Calculated properties

Ca2LaIr (Pnma) by DFT (r2SCAN) -> plasma frequency 1.72 eV, rms Fermi velocity 2.49 ×10⁵ m/s, resistivity times mean free path 45.1 ×10⁻¹⁶ Ω m², lowest plasma frequency 1.47 eV, highest plasma frequency 1.85 eV, resistivity times mean free path along best axis 39.1 ×10⁻¹⁶ Ω m²
RhIr4Al5 (P4/mmm) by DFT (r2SCAN) -> plasma frequency 4.01 eV, rms Fermi velocity 6.87 ×10⁵ m/s, resistivity times mean free path 25.7 ×10⁻¹⁶ Ω m², lowest plasma frequency 3.94 eV, highest plasma frequency 4.04 eV, resistivity times mean free path along best axis 23.5 ×10⁻¹⁶ Ω m²